When ordered Zr₀.₅Ti₀.₅O₂ (Pc, No. 7) (-0.75% uniaxial strain along [100]) is calculated with PBEsol, the distance from Ti to its farthest first-shell neighbor is 2.080 Å and the mean transverse strain ε_trans is 0.244 %.
When Ba₂FeTaO₆ (P4/mmm, No. 123) (-3% biaxial strain in the (001) plane, other dimensions held) is calculated with PBE (remark: not the ground state), the average nearest-neighbor distance is 2.124 Å, the shortest Ta–X distance (X in the first shell) is 1.958 Å and the distance from Ta to its farthest first-shell neighbor is 1.986 Å.
When In₆P₅As (C222, No. 21) is calculated with PBE, the distance from In to its farthest first-shell neighbor is 2.650 Å.
We ran HSE06@PBE on YAlS₃ (R32, No. 155) and found that its calculated minimum direct band gap is 2.942 eV.